Simulation summary

Crystal  Space group  Case  Functional  CBM depth below vacuum [eV]  expt.
hexagonal ZnTe  #186  (112̄0) facet, 8.7 Å film  WC  3.5  ZnTe (cubic, F-43m): electron affinity = 3.53 eV (298 K)